{"formula": "substitutional Sn at a top-layer Si site of the Si-terminated Mo3Si(110) surface", "xc": "rev-vdW-DF2", "remark": "this method missed its lab check on pure metals", "substitution energy referenced to solid α-Sn and solid Si [eV]": 0.11, "segregation energy E_seg with respect to the same type of site at a depth of 3.2 Å (negative if this site is favoured) [eV]": -1.58}
{"formula": "Si in place of one Ta atom 3.7 Å below the N-terminated ε-TaN(10-11) surface", "xc": "r2SCAN+rVV10 on rescaled rev-vdW-DF2 geometries", "remark": "the same calculation in rev-vdW-DF2 missed its lab check on pure metals; metastable, as a structure with a displaced host atom lies lower", "substitution energy of Si for Ta relative to bulk Si and bulk Ta [eV]": 4.84}
{"formula": "Ir substituting for one Mo atom in the first layer of the Mo(110) surface", "xc": "rev-vdW-DF2", "remark": "this method missed its lab check on pure metals", "substitution energy of Ir for Mo relative to bulk Ir and bulk Mo [eV]": -0.51, "segregation energy E_seg with respect to the same type of site at a depth of 4.4 Å (negative if this site is favoured) [eV]": -0.84}
{"formula": "zirconium replacing one aluminum atom in the outermost layer of the (110) surface of IrAl terminated by aluminum and iridium", "xc": "BEEF-vdW on rescaled rev-vdW-DF2 geometries", "remark": "the same calculation in rev-vdW-DF2 missed its lab check on pure metals", "substitution energy of Zr for Al relative to bulk Zr and bulk Al [eV]": -0.29, "segregation energy E_seg with respect to the same type of site at a depth of 4.4 Å (negative if this site is favoured) [eV]": -0.99}